Computed values

| Compound | System | Theory | Remark | Result |
|---|---|---|---|---|
| silica (SiO<sub>2</sub>) | lattice O atom given an initial recoil energy, α-quartz structure, bonded to 2 Si, 180-atom cell at 0 K, kicked along [-0.02 0.02 0.01 -1], 43° from pointing at a bonded neighbour, on a line that passes 1.1 Å from the Si atom 1.2 Å ahead, one trajectory after a recoil of 22.6 eV | r2SCAN molecular dynamics | - | potential energy relative to the perfect crystal at 27.8 fs 14.63 eV; potential energy relative to the perfect crystal at 41.33 fs 15.92 eV; potential energy relative to the perfect crystal at 64.57 fs 17.68 eV; potential energy relative to the perfect crystal at 93.65 fs 16.30 eV; potential energy relative to the perfect crystal at 141.48 fs 15.27 eV; potential energy relative to the perfect crystal at 208.79 fs 13.83 eV |
| Mo adatom on W(211) | - | transition-state theory on r2SCAN+rVV10 with PBEsol's prefactor | this method missed its lab check on barriers; the program warned about an electronic state; the slab's magnetism may be an artefact | jump rate per path along the easiest diffusion direction at 25 °C 0.18 s⁻¹; jump rate per path along the easiest diffusion direction at 100 °C 83 s⁻¹; jump rate per path along the easiest diffusion direction at 250 °C 87000 s⁻¹; jump rate per path along the easiest diffusion direction at 400 °C 4.1e+06 s⁻¹ |
| decomposition of chemisorbed or physisorbed CH<sub>2</sub>N to surface-bound HCN and H on Co/Si-terminated CoSi(100) | - | rev-vdW-DF2 | not checked against measurements | reaction energy with each species adsorbed separately 0.52 eV |
| RP Ba<sub>4</sub>Hf<sub>3</sub>O<sub>10</sub> | stress-free, space group I4/mmm, the ideal Ruddlesden-Popper cell's axes a ≤ b, single domain at 0 K and fixed strain | r2SCAN+rVV10 with PBEsol's Born charges and ε∞ | not checked against measurements | large-signal permittivity along b over ±1 MV/cm 32.2; field-induced polarization along b at 1 MV/cm 2.76 μC cm⁻²; dielectric energy density at an applied field of 1 MV/cm in the b direction 1.37 J/cm³ |
| thermal ALD of NiSi on Ni/Si-terminated NiSi(111) using NiCl<sub>2</sub>(tmeda) followed by SiH<sub>3</sub>N(CH<sub>3</sub>)<sub>2</sub> | doses: 10 Pa for 2 s then 100 Pa for 10 s, with 5 s purges, tmeda: tetramethylethylenediamine | a mean-field microkinetic model on optB88-vdW//rev-vdW-DF2 (worse than guessing on published processes) | this model missed its lab check; growth from the precursor alone may be false; the model has no sink for the precursor's carbon, so any that stays limits growth; some by-products' volatility is assumed; self-limited growth, off the film's composition, with solid C favoured; the amount may depend on the film's assumed reach | net per-cycle Ni growth at 200 °C 9.6 atoms/nm²; net per-cycle Si growth at 200 °C 19 atoms/nm²; net per-cycle Ni growth at 300 °C 19 atoms/nm²; net per-cycle Si growth at 300 °C 39 atoms/nm²; net per-cycle Ni growth at 400 °C 20 atoms/nm²; net per-cycle Si growth at 400 °C 41 atoms/nm² |
| nitrogen-containing SiO<sub>2</sub> on the (001) surface of silicon | N atom (bonded to 3 Si at 1.72 to 1.80 Å; 3.5 Å from the defect's centre; 0.4 Å into the amorphous SiO2 from the interface) at a Si dangling bond (backed by three Si) (charge 0; spin moment 1 μB; 1.4 Å into the Si from the interface) in a stack | PBEsol ΔSCF on HSE06 geometries | atoms' shifts narrowly missed their lab check; one small model of the interface | initial-state part of the defect-induced N 1s BE shift (same atom, with vs. without the defect) -0.02 eV; final-state relaxation contribution to the N 1s BE shift vs. the same atom with no defect -0.01 eV |
| amorphous Al<sub>2</sub>O<sub>3</sub> surface bearing 7.2 OH groups per nm² | HfCl4 adsorbed on a full inhibitor layer of acetic acid (bound by AcOH + OH* → C2H3O2* + H2O; 5.4 per nm²), 1.11 nm² cell | transition-state theory on ωB97M-V//r2SCAN+rVV10 | not checked against measurements; one patch of a glass that a learned potential made; the reference layer relaxed to a lower form; the slab has a lower form; with estimated vibrations | molecular desorption activation energy from the local Arrhenius slope at 250 °C 1.96 eV; log10 of the first-order rate constant for molecular desorption in s⁻¹ at 150 °C -4.6; log10 of the first-order rate constant for molecular desorption in s⁻¹ at 250 °C -0.1; log10 of the first-order rate constant for molecular desorption in s⁻¹ at 350 °C 2.9 |
| pseudomorphic Ni overlayer on Ta(110) | - | rev-vdW-DF2 | the same calculation in r2SCAN+rVV10 missed its lab check on wetting | formation energy per atom of monolayer 1 relative to the unstrained bulk metal (negative = wetting) -0.35 eV; formation energy per atom of monolayer 2 relative to the unstrained bulk metal 0.68 eV; formation energy per atom of monolayer 3 relative to the unstrained bulk metal 0.36 eV; Δγ for the first monolayer, bulk-metal reference -0.73 J m-2; energy change per atom on swapping the first monolayer with the substrate's outermost layer 0.50 eV |
| decomposition of adsorbed Mo(HCl)(NH)Cl to adsorbed Mo(NH)Cl and HCl over the Mo/N-terminated (001) surface of β-Mo<sub>2</sub>N | - | rev-vdW-DF2 | this method puts whole depositions too far uphill | reaction energy with each species adsorbed separately -0.08 eV |
| the reaction cyclo[C(CH2CH3)(SiCl3)CHCHCHCH]* → cyclo[C(CH2CH3)(SiCl2)CHCHCHCH]* + Cl* on Si-terminated NiSi2(111) | - | r2SCAN+rVV10//rev-vdW-DF2 | not checked against measurements | reaction energy with each species adsorbed separately -1.05 eV |
| Rh(111)-mediated fragmentation of Zn(C<sub>2</sub>H<sub>5</sub>)* into Zn* and C<sub>2</sub>H<sub>5</sub>* | - | optB88-vdW//rev-vdW-DF2 | the same calculation in rev-vdW-DF2 missed its lab check | barrier height from the adsorbed reactant to the transition state 0.49 eV |
| hydrogen abstraction from CH<sub>3</sub>CH<sub>2</sub>OH* by hfac* yielding CH<sub>3</sub>CH<sub>2</sub>O* and Hhfac* on the (111) face of iridium | Hhfac: hexafluoroacetylacetone (enol), hfac: hexafluoroacetylacetonate | r2SCAN+rVV10//rev-vdW-DF2 | the same calculation in rev-vdW-DF2 missed its lab check; a lower minimum lies just before the saddle; the top lies below the separated reactants or products | barrier height from the separately adsorbed reactants 0.03 eV |
| amorphous Ga<sub>2</sub>O<sub>3</sub> (a-Ga<sub>2</sub>O<sub>3</sub>) | O atom (bonded to 3 Ga; 3.90 Å from the defect) at interstitial H (charge -1; as a hydroxyl; nearest metals Ga at 2.4 Å, Ga at 2.4 Å, Ga at 2.8 Å, Ga at 3.2 Å and Ga at 3.4 Å) | r2SCAN | not checked against measurements; a learned potential made the glass; metals trap two of the electrons, and in HSE06 such forms are almost never as stable as charge +1; includes a lasting rearrangement of the glass; without the cell's charged background, about 0.2 eV higher per unit of positive charge; with the core hole its sign may differ | O 1s binding energy shift in the initial-state approximation, relative to the O mean in the pristine film -0.38 eV; change in the atom's initial-state O 1s binding energy on introducing the defect 0.07 eV |
| gas-phase dissociative ionization e⁻ + BH3(PMe3) → BH3⁺ + PMe3 + 2 e⁻ | - | CCSD(T)//ωB97X-D3(BJ) | not checked against measurements | 0 K thermochemical limit for the reaction 13.59 eV |
| a single F adatom on Cu(111) | - | transition-state theory on PBEsol with r2SCAN+rVV10's prefactor | the same calculation in r2SCAN+rVV10 missed its lab check on barriers | jump rate per path along the easiest diffusion direction at 25 °C 7.7e+10 s⁻¹; jump rate per path along the easiest diffusion direction at 100 °C 1.7e+11 s⁻¹ |
| gas-phase reaction Co(CF3)(CO)4 → Co(CO)4 + CF3 | - | a collision-limit estimate on CCSD(T)//PBE0-D3(BJ) | not checked against measurements; a large T1 diagnostic | common logarithm of an upper bound on the high-pressure-limit rate constant in s⁻¹ at 200 °C -5.0; common logarithm of an upper bound on the high-pressure-limit rate constant in s⁻¹ at 300 °C -0.6; common logarithm of an upper bound on the high-pressure-limit rate constant in s⁻¹ at 400 °C 2.5 |